First-principles data

At the RPBE//rev-vdW-DF2 level, the reaction HCl* → Cl* + H* on Al/Ni-terminated NiAl(110) precovered with 8.5 Cl per nm² (0.94 nm² cell) (remark: not checked against measurements) shows a reaction energy with each species adsorbed separately of 0.87 eV. At the RPBE//r²SCAN+rVV10 level, the reaction RuCpEt(CO)2 → C9H9O2Ru* + H* (by C-H scission; RuCpEt(CO)2 = dicarbonyl(cyclopentadienyl)(ethyl)ruthenium) on bare Ru(0001) slab (1.01 nm² cell) (remark: not checked against measurements) shows a reaction energy before product desorption, relative to the separated reactants of -0.40 eV. According to r²SCAN+rVV10//rev-vdW-DF2, the reaction Rh(cyclo[CCH2CH2CHCHCH2CH2CH])* → Rh* + cyclo[CCH2CH2CHCHCH2CH2CH]* on Rh(211) (remark: this method puts whole depositions too far uphill; the slab's lower magnetic state isn't used) has a reaction energy with each species adsorbed separately of 0.15 eV. At the optB88-vdW//r²SCAN+rVV10 level, the reaction aniline → NHPh* + H* (by N-H scission, opening one of the surface's Si-Ge bonds) on Si0.5Ge0.5(100), with OH on each dimer's Si and H on its Ge, on alternate sides of the row (1.22 nm² cell) (remark: not checked against measurements; one random arrangement of the alloy) shows a ΔE, separated reactants → adsorbed products, annealed surface of -0.89 eV. According to r²SCAN+rVV10, the etch step *Nb + *Cl → NbCl(g) (the Nb is an adatom, and takes Cl from the terrace) on Nb(110) with 0.8 Cl per nm² on its terrace (1.23 nm² cell) (remark: not checked against measurements) has a reaction energy to the adsorbed products, before desorption of 0.25 eV. At the ωB97M-V//r²SCAN+rVV10 level, the reaction O-H* + Hf(NMe2)4 → O-Hf(NMe2)3* + HNMe2 (Hf(NMe2)4 = tetrakis(dimethylamido)hafnium) at a full inhibitor layer of methanesulfonic acid (bound by MeSO3H + OH* → CH3SO3* + H2O; 3.4 per nm²), less one molecule per cell, on amorphous SiO2 with 4.1 OH per nm² (1.45 nm² cell) (remark: not checked against measurements; one patch of a glass that a learned potential made; the slab has a lower form) shows a reaction energy before product desorption, relative to the separated reactants of -1.31 eV and a ΔE, separated reactants → separated products of -0.71 eV. At the RPBE//rev-vdW-DF2 level, the decomposition of surface-bound MoH(CO)₃ to surface-bound Mo(CO)₃ and hydrogen adatom on Mo(110) (remark: this method puts whole depositions too far uphill) shows a reaction energy with each species adsorbed separately of -0.54 eV. At the rev-vdW-DF2//r²SCAN+rVV10 level, the reaction Ru(dmbd)(CO)3 → Ru(dmbd)(CO)2* + CO* (Ru(dmbd)(CO)3 = tricarbonyl(2,3-dimethylbutadiene)ruthenium) at a full inhibitor layer of 3-hexyne (bound by hexyne → C6H9* + ½ H2; 2.7 per nm²), less one molecule per cell, on bare Cu(111) slab (1.48 nm² cell) (remark: not checked against measurements; the inhibitors move aside, over an unknown barrier) shows a reaction energy before product desorption, relative to the separated reactants of -0.22 eV. According to optB88-vdW//rev-vdW-DF2, the AlH(CH₃)₂Br + TiBr₃ → Al(CH₃)₂Br + TiHBr₃ reaction with all species adsorbed on Al-terminated Al₃Ti(110) (remark: this method puts whole depositions too far uphill; the program warned about an electronic state; an adsorbate has partly split) has a reaction energy with each species adsorbed separately of -0.25 eV. At the r²SCAN+rVV10//rev-vdW-DF2 level, the reaction SiBr3CH3* → SiBr3* + CH3* on Si-terminated tetragonal WSi2(112) (remark: not checked against measurements) shows a reaction energy with each species adsorbed separately of -1.41 eV. At the r²SCAN+rVV10//rev-vdW-DF2 level, the reaction Co(EtCp)2* → Co(EtCp)* + (EtCp)* on Al/Co-terminated CoAl(110) (remark: this method puts whole depositions too far uphill; the energy of spin polarization is rev-vdW-DF2's; the slab's lower magnetic state isn't used) shows a reaction energy with each species adsorbed separately of -1.32 eV. According to r²SCAN+rVV10, the etch step (*N)3SiF + H2O(g) → (*N)2SiF(OH) + *NH (H2O breaking the Si-N back bond) on amorphous Si3N4 with 4.3 NH2 and 4.3 NH per nm² (at a site where one Si atom starts bonded to F at 1.59, N at 1.73, N at 1.76, N at 1.78 Å, 1.16 nm² cell) (remark: not checked against measurements; its edge-sharing tetrahedra may be unusually reactive; one patch of a glass that a learned potential made; one site of one small amorphous model; the surface is metastable, as it has a lower form) has a ΔE from the separated reactants to the product of -1.65 eV. At the rev-vdW-DF2 level, the reaction NiCp(NO)* → Ni(Cp)* + NO* on Ni/Si-terminated NiSi(111) (remark: this method puts whole depositions too far uphill) shows a reaction energy with each species adsorbed separately of -0.96 eV. According to RPBE//rev-vdW-DF2, the reaction cyclo[CH2CH2CH2CH2CH2CH2CH2CH]* → cyclo[CH2CH2CH2CH2CH2CH2CHCH]* + H* on Al/Ir-terminated IrAl(110) (remark: not checked against measurements) has a reaction energy with each species adsorbed separately of -0.76 eV. According to optB88-vdW//rev-vdW-DF2, *SiHCl → *SiCl + *H on C54-TiSi₂(111) (Si-terminated) (remark: not checked against measurements) has a reaction energy with each species adsorbed separately of 0.15 eV. According to rev-vdW-DF2//r²SCAN+rVV10, the reaction Cl* + H* → HCl(g) (recombinative desorption) at neighbouring atoms of two dimers in one row (Si-Cl and Si-H) on clean Si(001)-(2×1) apart from the reaction site (2.36 nm² cell) (remark: not checked against measurements) has a reaction energy including product desorption of 2.35 eV. According to r²SCAN+rVV10//rev-vdW-DF2, SiF₂N(CH₃)₂(ads) → N(CH₃)₂(ads) + SiF₂(ads) on TaSi₂(101̄2) with Si termination (remark: not checked against measurements) has a reaction energy with each species adsorbed separately of 0.58 eV. According to rev-vdW-DF2, H loss from SiH₂Cl₂* to give SiHCl₂* and H* on the Si-terminated (210) facet of HfSi (axis convention b < c < a) (remark: not checked against measurements) has a reaction energy with each species adsorbed separately of -0.18 eV. According to RPBE//r²SCAN+rVV10, the ligand transfer O* + CCl4 → O-CCl3* + Cl*, which hands Cl to a top Zr atom (originally bonded to 6 O) on m-ZrO₂(1̄11), clean surface (1.33 nm² cell) (remark: not checked against measurements; the ligand ends on another atom) has a ΔE from the separated reactants to the product of -1.36 eV. According to rev-vdW-DF2 on r²SCAN+rVV10 geometries, the reaction Si-O + H2O → Si-OH + H-O of one molecule with one Si-O bond in amorphous Hf2Si2O5N2 (lowest found in a search over such bonds) (remark: the same calculation in r2SCAN+rVV10 missed its lab check on reaction energies; a learned potential made the glass; the search is unsure in glasses with a metal; includes a lasting rearrangement of the glass) has a ΔE_rxn (vs. free molecule + empty glass, negative = favourable) of -0.75 eV. At the RPBE//rev-vdW-DF2 level, CH₃CCH₂(ads) → CH₂CCH₂(ads) + H(ads) on Al-terminated θ-phase CuAl₂(001) (remark: not checked against measurements) shows a reaction energy with each species adsorbed separately of 0.53 eV. According to RPBE//r²SCAN+rVV10, the etch step XeF2(g) → F (on 3 Ti) + XeF (on 3 Ti) (XeF2 breaking its Xe-F bond) on Ti (0001) surface, no adsorbates (1.19 nm² cell) (remark: not checked against measurements; its electronic state is in doubt; r2SCAN+rVV10's magnetism here may be an artefact) has a ΔE from the separated reactants to the product of -4.58 eV. At the rev-vdW-DF2//r²SCAN+rVV10 level, the reaction O-H* + Hf(MeCp)2Me2 → O-Hf(MeCp)2Me* + CH4 (Hf(MeCp)2Me2 = dimethylbis(methylcyclopentadienyl)hafnium) at a full inhibitor layer of acetic acid (bound by AcOH + OH* → C2H3O2* + H2O; 6.7 per nm²), less one molecule per cell, on amorphous HfO₂ surface with an OH density of 6.7 nm⁻² (1.19 nm² cell) (remark: not checked against measurements; a surface atom is drawn up, over an unknown barrier; one patch of a glass that a learned potential made) shows a reaction energy before product desorption, relative to the separated reactants of -1.55 eV and a ΔE, separated reactants → separated products of -1.47 eV. According to r²SCAN+rVV10//rev-vdW-DF2, Al(N(CH₃)₂)I* → AlI* + N(CH₃)₂* on the Al-terminated Al₃Ta(110) surface (remark: this method puts whole depositions too far uphill; the surface itself rearranges) has a reaction energy with each species adsorbed separately of 0.78 eV.